hexagonal titanium aluminide (TiAl) [P6̄m2], (112̄0) slab, 4.3 Å film / r²SCAN / near-Fermi-level density of states (DOS, window half-width ≈ 0.2 eV) 1.042 states/eV per atom
orthorhombic NiGe [Pnma], (010) surface, 6.9 Å film / GGA-PBEsol / near-Fermi-level density of states (DOS, window half-width ≈ 0.2 eV) 0.471 states/eV per atom
PdSe2 [Pa-3], (001) surface, 12.4 Å film / GGA-PBE (remark: doubtful) / near-Fermi-level density of states (DOS, window half-width ≈ 0.2 eV) 0.477 states/eV per atom
Ni6Ge2P [P-62m] / GGA-PBEsol / near-Fermi-level density of states (DOS, window half-width ≈ 0.2 eV) 0.225 states/eV per atom
AlB2 [P6/mmm], (11-20) surface, 10.5 Å film / r²SCAN / near-Fermi-level density of states (DOS, window half-width ≈ 0.2 eV) 0.157 states/eV per atom
rhombohedral Pt₃Se₅S [R3], nanosheet, 3 layers / DFT-LDA (remark: doubtful) / near-Fermi-level density of states (DOS, window half-width ≈ 0.2 eV) 0.168 states/eV per atom
ordered BaGe₀.₅Si₀.₅, slab model of the (010) surface, about 8 Å thick (on the ordered crystal's own axes), with As for the outermost Si / PBE+D3(BJ) / near-Fermi-level density of states (DOS, window half-width ≈ 0.2 eV) 0.817 states/eV per atom
CoAg [P-6m2] / optB86b-vdW / near-Fermi-level density of states (DOS, window half-width ≈ 0.2 eV) 1.141 states/eV per atom / average vF 2.971 10⁵ m/s / electron spin polarization in an energy window around EF -73.82 % / largest atomic spin magnetic moment 1.729 μ_B